Crystal & System & Method & Remark & Reaction energy (each species adsorbed separately) [eV] \\
\hline
the reaction Ru(OH)* → RuO* + H* on Ru(0001) & - & rev-vdW-DF2 & this method puts whole depositions too far uphill & 0.10 \\
reaction MeCpH* → (MeCp)* + H* on Pt(111) & MeCpH: 1-methylcyclopentadiene & optB88-vdW//rev-vdW-DF2 & not checked against measurements & -0.04 \\